formula, system, method, remark, result
zinc-blende BAs, point defect K_{B}, DFT (r2SCAN), this charge state isn't settled, "net atomic charge of K from Bader analysis, defect charge state +2 0.65 e; net atomic charge of K from Bader analysis, defect charge state +1 0.60 e"
stibnite Sb2S3, point defect K_{i}, r2SCAN+rVV10, this charge state isn't settled, "net atomic charge of K from Bader analysis, defect charge state -1 0.76 e"
cubic AlP, point defect K_{i}, DFT (r2SCAN), -, "net atomic charge of K from Bader analysis, defect charge state +1 0.54 e"